DFT results

| Compound | Symmetry | System | Functional | Remark | DOS near E_F (about ±0.4 eV) [states/eV per atom] |
|---|---|---|---|---|---|
| TiS | P6̄m2, hexagonal | - | GGA-PBE | - | 0.348 |
| In₂PSb | R3m, rhombohedral | Cd at the In position (next to 1 P and 3 Sb), 12.5% Cd substitution | PBE+D3(BJ) | - | 0.178 |
| C15b ZrNi₅ | - | neutral vacant Ni site (16-fold site), 24 atoms/cell | DFT-LDA | doubtful | 1.137 |
| ZrCS | C2/m | (010) surface, 5.4 Å film | GGA-PBE | - | 0.615 |
| SrAuSi₃ | I4mm, tetragonal | As at the Si position (5-fold site), substituted fraction x = 1/15 | GGA-PBEsol | - | 0.267 |
| In₂Ga₄PSb₅ | Pm, monoclinic | neutral Sb-on-In antisite (next to 1 P and 3 Sb), 24 atoms/cell | GGA-PBE | - | 0.169 |
| rock-salt LaSb | - | neutral vacant La site, 32 atoms/cell | GGA-PBEsol | - | 0.384 |
| CoNiGeSi | Pmm2, orthorhombic | Cu at the Ni position, 12.5% Cu substitution | DFT-LDA | doubtful: the average over energy may be far from the value at the Fermi level itself, and can even change the other way | 0.575 |
| TaWSe₄ | P6̄m2, hexagonal | - | vdW-DF-cx | - | 0.367 |
| TiTaAl₆ | Cmmm, orthorhombic | Sn at the Al position (site 3 of 3), doped at 1 in 24, biaxially strained by +1.5% in the (001) plane (tetragonal {110}) | r²SCAN | - | 0.267 |
| MgAl₂ | Cmmm, orthorhombic | neutral vacant Al site (site 2 of 3), 36 atoms/cell | r²SCAN | - | 0.388 |
| TaNb₃C₃ | R3m, rhombohedral | vanadium at the Ta position, substituted fraction x = 1/4 | AM05 | - | 0.411 |
| Sc₆TiAlN₈ | Fm3̄m, cubic | - | WC | - | 0.130 |
| HfMoN₂ | P3m1, trigonal | neutral vacant N site, 36 atoms/cell | GGA-PBEsol | - | 0.457 |
| W₂B | I4/mcm, tetragonal | neutral vacant W site, (001)-oriented, in-plane biaxial strain of -2%, supercell size 24 atoms | r²SCAN | - | 0.438 |
| AuSn₂ | Fm3̄m, cubic | - | BLYP | - | 0.492 |